Simulation summary

Within r2SCAN, CrIrPt (No. 107) is found to have a Fermi-level density of states g(E$_{F}$) in the presence of SOC of 0.56 per eV per atom and a spin-orbit-corrected cohesive energy E$_{coh}$ of 5.28 eV/atom.
InSn$_{2}$Te$_{3}$ (No. 164) was studied in r²SCAN+rVV10, where its Fermi-level density of states g(E$_{F}$) in the presence of SOC equals 0.33 per eV per atom.
SrMgAu2Si (I-4m2) was studied in r2SCAN, where its Fermi-level density of states g(E$_{F}$) in the presence of SOC equals 0.46 per eV per atom.
Within r2SCAN, HgMn$_{4}$PaS$_{8}$ (No. 160) is found to have a Fermi-level density of states g(E$_{F}$) in the presence of SOC of 0.30 per eV per atom.
La$_{2}$Rh$_{4}$AuSn$_{3}$ (No. 115) was studied in r2SCAN, where its Fermi-level density of states g(E$_{F}$) in the presence of SOC equals 0.51 per eV per atom.
W3Ni3C (Fd-3m) was studied in r2SCAN, where its Fermi-level density of states g(E$_{F}$) in the presence of SOC equals 0.88 per eV per atom and its spin-orbit-corrected cohesive energy E$_{coh}$ equals 6.31 eV/atom.
Within r2SCAN, Hf2FePt (P4/mmm) is found to have a Fermi-level density of states g(E$_{F}$) in the presence of SOC of 0.58 per eV per atom and a spin-orbit-corrected cohesive energy E$_{coh}$ of 6.08 eV/atom.
Within r2SCAN, TaV$_{2}$InC$_{2}$ (No. 194) is found to have a Fermi-level density of states g(E$_{F}$) in the presence of SOC of 0.48 per eV per atom.
Mg$_{2}$Ir$_{2}$AgZn$_{5}$ (No. 127) was studied in r2SCAN, where its Fermi-level density of states g(E$_{F}$) in the presence of SOC equals 0.22 per eV per atom.
Within r2SCAN, LaIrSi2 (Cmcm) is found to have a Fermi-level density of states g(E$_{F}$) in the presence of SOC of 0.47 per eV per atom and a spin-orbit-corrected cohesive energy E$_{coh}$ of 5.89 eV/atom.
YPdAu$_{2}$ (No. 59) was studied in r2SCAN, where its Fermi-level density of states g(E$_{F}$) in the presence of SOC equals 0.35 per eV per atom.
Ni2TiTe3 (P21/m) was studied in r²SCAN+rVV10, where its Fermi-level density of states g(E$_{F}$) in the presence of SOC equals 0.66 per eV per atom.
U$_{3}$Au$_{3}$Sn$_{4}$ (No. 220) was studied in r2SCAN, where its Fermi-level density of states g(E$_{F}$) in the presence of SOC equals 0.69 per eV per atom.
CoNi$_{6}$Sb (No. 123) was studied in r2SCAN, where its Fermi-level density of states g(E$_{F}$) in the presence of SOC equals 0.81 per eV per atom.
Within r²SCAN+rVV10, PuTe$_{2}$Se (No. 63) is found to have a Fermi-level density of states g(E$_{F}$) in the presence of SOC of 0.30 per eV per atom.
Within r2SCAN, Rh2TaIn (Pmmm) is found to have a Fermi-level density of states g(E$_{F}$) in the presence of SOC of 0.62 per eV per atom.
Within r2SCAN, BiCd2ZrO6 (R3) is found to have a Fermi-level density of states g(E$_{F}$) in the presence of SOC of 0.17 per eV per atom.
Within r2SCAN, Hf$_{3}$RhPd$_{2}$Al$_{3}$ (No. 189) is found to have a Fermi-level density of states g(E$_{F}$) in the presence of SOC of 0.59 per eV per atom.
Within r2SCAN, NpSi$_{3}$ (No. 221) is found to have a Fermi-level density of states g(E$_{F}$) in the presence of SOC of 0.55 per eV per atom.
Within r2SCAN, La$_{2}$Ir$_{3}$Al$_{5}$ (No. 72) is found to have a Fermi-level density of states g(E$_{F}$) in the presence of SOC of 0.48 per eV per atom and a spin-orbit-corrected cohesive energy E$_{coh}$ of 5.36 eV/atom.
FeSn (iron monostannide) (No. 51) was studied in r2SCAN, where its Fermi-level density of states g(E$_{F}$) in the presence of SOC equals 0.49 per eV per atom.
HfVGa (I4/mmm) was studied in r2SCAN, where its Fermi-level density of states g(E$_{F}$) in the presence of SOC equals 0.42 per eV per atom.
Y$_{3}$Ir$_{3}$Al (No. 63) was studied in r2SCAN, where its Fermi-level density of states g(E$_{F}$) in the presence of SOC equals 0.50 per eV per atom and its spin-orbit-corrected cohesive energy E$_{coh}$ equals 5.94 eV/atom.
Pd$_{6}$AuIn (No. 187) was studied in r2SCAN, where its Fermi-level density of states g(E$_{F}$) in the presence of SOC equals 1.05 per eV per atom.